Computed values

Within r²SCAN, substitutional bromine on the oxygen site in baddeleyite-type HfO<sub>2</sub> (O sublattice position coordinated by 3 Hf atoms, mean separation 2.08 Å, total spin magnetization 1 μB (charge state 0), 0 μB (charge state -1)) (remark: one charge would lose its carrier to a band; from an extrapolated curve; such values missed their lab check) is found to have a Franck–Condon shift d<sub>FC</sub> in charge state -1, from the geometry of charge state 0 of 0.40 eV and a dimensionless Huang–Rhys coupling constant S for the defect relaxing in charge state -1 from its charge 0 geometry of 8.5.